Computed values

Compound & Case & Theory & Remark & Result \\
\hline
gaseous Ir(hfac)(CO) & name: carbonyl(hexafluoroacetylacetonato)iridium & B2GP-PLYP-D3(BJ)//ωB97X-D3(BJ) & not checked against measurements; spin-contaminated & vertical electron affinity 1.70 eV \\
pristine (0001) facet of Co & ordered monolayer of the alkyne C10H18 (R-C≡CH → RCC* + ½ H2, R = octyl), 2-molecule cell, 5.44 molecules/nm² & BEEF-vdW on rev-vdW-DF2 geometries & not checked against measurements & grafting energy per molecule from the vapour onto the ungrafted surface (favourable when negative) -1.61 eV; substrate workfunction (WF) before SAM deposition 5.14 eV \\
free-standing single layer of 1T-SnSe$_{2}$ with one adsorbed hydrogen atom & - & rev-vdW-DF2 & - & thermodynamically stable charge state with the Fermi level at mid-gap 1 e \\
electron-impact ion-pair formation from gas-phase Mo(PH$_{3}$) giving PH$_{3}$⁺ + Mo⁻ & - & B2GP-PLYP-D3(BJ)//ωB97X-D3(BJ) & not checked against measurements; a species has a lower, rearranged form & thermochemical threshold E$_{th}$(0 K) 9.36 eV \\